| formula | space group | system | method | remark | result | observed |
|---|---|---|---|---|---|---|
| cuprous oxide | Pn-3m | under 12 GPa pressure | DFT-PBEsol | - | calculated band gap 0.75 eV | Cu2O (Pn-3m) at ambient pressure: band gap = 2.1 eV (direct) |
| SrAg2Si2 | I4/mmm | - | PET-OMAD-S (machine-learned potential) | without LO-TO splitting | ω_max(Γ) 411 1/cm | - |